DFT results

Q: What does r2SCAN+rVV10 give for the (111) surface of Cu3Ni (Pm-3m) (8.2 Å film)?
A: The workfunction is 4.94 eV.

Q: What does LDA give for chalcopyrite AgGaSe₂(110) surface (I-42d) (8.4 Å film)?
A: The EA is 4.36 eV.

Task: estimate the SCAN result for O6 Pb1 Sn1 Sr1 Ti1 (R3m).
Answer: calculated band gap Eg 3.23 eV

Q: What does r²SCAN give for the (001) surface of α-cristobalite GeO2 (P41212) (11.0 Å film)?
A: The ionisation energy is 8.50 eV.